Calculated properties

compound; symmetry; functional; remark; result
In5PAs4; I-4m2; SevenNet-l3i5+D3(BJ) (machine-learned potential); -; "GH 22.62 GPa; VRH Young's modulus 59.74 GPa; elastic stiffness coefficient c11 87.90 GPa; elastic stiffness coefficient c12 32.31 GPa; elastic stiffness coefficient c13 44.54 GPa; elastic stiffness coefficient c33 81.36 GPa"
Rb3KSeSO6; P3m1; PBEsol; -; "GH 10.89 GPa; VRH Young's modulus 28.73 GPa; elastic stiffness coefficient c11 51.99 GPa; elastic stiffness coefficient c12 20.68 GPa; elastic stiffness coefficient c13 16.51 GPa; elastic stiffness coefficient c33 33.87 GPa"
ZrTeHI; R3m; rVV10; -; "GH 21.71 GPa; VRH Young's modulus 54.68 GPa; elastic stiffness coefficient c11 112.5 GPa; elastic stiffness coefficient c12 31.88 GPa; elastic stiffness coefficient c13 11.72 GPa"
ordered In0.25Al0.75P; Pm; PET-OMAD-S (machine-learned potential); -; "GH 37.60 GPa; VRH Young's modulus 97.08 GPa; ν (Hill average) 0.291; Vickers hardness (empirical model) 5.677 GPa; longitudinal wave velocity of the polycrystalline aggregate 6.444 km/s; transverse sound velocity vt of the polycrystalline aggregate 3.498 km/s"
LuCuGe (lutetium copper germanide); P63mc; PET-OMAD-S (machine-learned potential); -; "GH 62.39 GPa; VRH Young's modulus 154.3 GPa; elastic stiffness coefficient c11 186.1 GPa; elastic stiffness coefficient c12 77.11 GPa; elastic stiffness coefficient c13 53.05 GPa; elastic stiffness coefficient c33 150.4 GPa"
Mg3CaAsSe2Cl; Immm; PET-OMAD-S (machine-learned potential); -; "GH 32.52 GPa; VRH Young's modulus 80.45 GPa; maximum zone-centre vibrational frequency of the computational cell 272.9 cm^-1; ΔH_mix relative to Ca4AsSe2Cl (I4/mmm) and Mg4AsSe2Cl (I4/mmm) 19.92 meV per atom; ν (Hill average) 0.237; longitudinal wave velocity of the polycrystalline aggregate 5.091 km/s"
VS2IBr; P-1; MACE-MPA-0+D3(BJ) (machine-learned potential); doubtful: it relaxed to a cell whose proportions differ from the given one's by over 8%; "GH 12.05 GPa; VRH Young's modulus 31.06 GPa; ν (Hill average) 0.289"
LiCuIn2Se4; I-42m; PET-OMat-S (machine-learned potential); -; "GH 18.04 GPa; VRH Young's modulus 47.22 GPa; elastic stiffness coefficient c11 57.24 GPa; elastic stiffness coefficient c12 35.80 GPa; elastic stiffness coefficient c13 32.89 GPa; elastic stiffness coefficient c33 53.72 GPa"
B2Al2NP3; C2; PET-OMAD-S (machine-learned potential); -; "GH 83.06 GPa; VRH Young's modulus 207.4 GPa; ν (Hill average) 0.248; Vickers hardness (empirical model) 12.54 GPa; longitudinal wave velocity of the polycrystalline aggregate 9.290 km/s; transverse sound velocity vt of the polycrystalline aggregate 5.374 km/s"
MgZnPoTe; Cc; PET-MAD-S 1.6 (machine-learned potential); -; "GH 16.06 GPa; VRH Young's modulus 42.28 GPa; ν (Hill average) 0.317; longitudinal wave velocity of the polycrystalline aggregate 3.318 km/s; transverse sound velocity vt of the polycrystalline aggregate 1.718 km/s; Debye temperature from elastic constants 179.4 K"
Y3RuZn2 intermetallic; P4/mmm; SevenNet-l3i5 (machine-learned potential); -; "GH 26.06 GPa; VRH Young's modulus 70.82 GPa; elastic stiffness coefficient c11 118.9 GPa; elastic stiffness coefficient c12 69.72 GPa; elastic stiffness coefficient c13 65.33 GPa; elastic stiffness coefficient c33 114.5 GPa"
Cu2Hf2Si2AsP; P4mm; PET-OMat-S (machine-learned potential); -; "GH 69.07 GPa; VRH Young's modulus 176.0 GPa; elastic stiffness coefficient c11 241.0 GPa; elastic stiffness coefficient c12 86.95 GPa; elastic stiffness coefficient c13 92.03 GPa; elastic stiffness coefficient c33 162.7 GPa"
Ca2TiO4 (calcium titanium oxide); Pbam; SevenNet-0 (machine-learned potential); -; "GH 64.89 GPa; VRH Young's modulus 166.5 GPa; ν (Hill average) 0.283; longitudinal wave velocity of the polycrystalline aggregate 7.662 km/s; transverse sound velocity vt of the polycrystalline aggregate 4.214 km/s; Debye temperature from elastic constants 603.1 K"
CdPb3Te3S; Pmmm; SevenNet-l3i5 (machine-learned potential); -; "GH 20.45 GPa; VRH Young's modulus 52.80 GPa; maximum zone-centre vibrational frequency of the computational cell 174.0 cm^-1; ν (Hill average) 0.291; longitudinal wave velocity of the polycrystalline aggregate 3.033 km/s; transverse sound velocity vt of the polycrystalline aggregate 1.647 km/s"
Ti2AgCu intermetallic; P4mm; PET-MAD-S 1.6 (machine-learned potential); -; "GH 53.27 GPa; VRH Young's modulus 138.9 GPa; elastic stiffness coefficient c11 157.1 GPa; elastic stiffness coefficient c12 109.6 GPa; elastic stiffness coefficient c13 95.99 GPa; elastic stiffness coefficient c33 146.2 GPa"
Co6Zn3Sn2Pb intermetallic; Immm; MACE-MPA-0 (machine-learned potential); -; "GH 52.54 GPa; VRH Young's modulus 140.3 GPa; maximum zone-centre vibrational frequency of the computational cell 214.1 cm^-1; ΔH_mix relative to Co2ZnSn (Fm-3m) and Co2ZnPb (Fm-3m) -0.155 meV per atom; ν (Hill average) 0.335; longitudinal wave velocity of the polycrystalline aggregate 4.593 km/s"
Ca2PtSn intermetallic; P4/mmm; PBEsol; -; "GH 27.35 GPa; VRH Young's modulus 70.05 GPa; elastic stiffness coefficient c11 79.54 GPa; elastic stiffness coefficient c12 37.70 GPa; elastic stiffness coefficient c13 39.62 GPa; elastic stiffness coefficient c33 86.82 GPa"
SrPb4S5 (strontium lead sulfide); Immm; MACE-MPA-0 (machine-learned potential); -; "GH 25.74 GPa; VRH Young's modulus 65.84 GPa; maximum zone-centre vibrational frequency of the computational cell 260.9 cm^-1; ν (Hill average) 0.279; longitudinal wave velocity of the polycrystalline aggregate 3.585 km/s; transverse sound velocity vt of the polycrystalline aggregate 1.985 km/s"
SnGe3Si6; I-4m2; PET-MAD-S 1.6 (machine-learned potential); -; "GH 44.32 GPa; VRH Young's modulus 111.3 GPa; elastic stiffness coefficient c11 140.4 GPa; elastic stiffness coefficient c12 32.32 GPa; elastic stiffness coefficient c13 54.62 GPa; elastic stiffness coefficient c33 119.8 GPa"
MgAu2Al intermetallic; P4/mmm; PET-OMat-S (machine-learned potential); -; "GH 23.80 GPa; VRH Young's modulus 65.78 GPa; elastic stiffness coefficient c11 109.5 GPa; elastic stiffness coefficient c12 86.71 GPa; elastic stiffness coefficient c13 83.41 GPa; elastic stiffness coefficient c33 108.0 GPa"
ZrTiGe; P4/nmm; PET-OMat-S (machine-learned potential); -; "GH 49.56 GPa; VRH Young's modulus 131.2 GPa; E − E(P-62m) -1.93 meV per atom; ν (Hill average) 0.324; longitudinal wave velocity of the polycrystalline aggregate 5.442 km/s; transverse sound velocity vt of the polycrystalline aggregate 2.777 km/s"
Hf2TiSnC4 (hafnium titanium tin carbide); P3m1; PET-MAD-S 1.6 (machine-learned potential); -; "GH 52.02 GPa; VRH Young's modulus 139.0 GPa; elastic stiffness coefficient c11 239.2 GPa; elastic stiffness coefficient c12 128.8 GPa; elastic stiffness coefficient c13 112.9 GPa; elastic stiffness coefficient c33 143.2 GPa"
SnBiSe3 (tin bismuth selenide); R-3; PET-OMat-S+D3(BJ) (machine-learned potential); -; "GH 15.19 GPa; VRH Young's modulus 38.96 GPa; elastic stiffness coefficient c11 72.90 GPa; elastic stiffness coefficient c12 23.00 GPa; elastic stiffness coefficient c13 15.13 GPa; elastic stiffness coefficient c33 35.27 GPa"
CsCdAs; P4/nmm; PBEsol; -; "GH 13.99 GPa; VRH Young's modulus 34.32 GPa; elastic stiffness coefficient c11 56.34 GPa; elastic stiffness coefficient c12 9.10 GPa; elastic stiffness coefficient c13 11.45 GPa; elastic stiffness coefficient c33 24.27 GPa"